Simulation summary

MnFe3 [Pm-3m], neutral C_i defect, in the iron-rich limit, using a cell of 32 atoms / DFT-PBEsol (remark: doubtful) / E_form 0.1 eV
Cr2CO [P-6m2], (11-20) surface, 5.4 Å thick / AM05 (remark: doubtful) / electron work function 4.4 eV
O3-type sodium chromium disulfide [R-3m], (11-20) surface, 5.3 Å thick / BLYP / highest spin moment of any atom 2.902 Bohr magnetons
GeSi2N4 [Pm], Sb substituting for Ge (site 2 of 2), 1 in 4 / revTPSS / total magnetic moment per cell 1.014 Bohr magnetons / highest spin moment of any atom 0.191 Bohr magnetons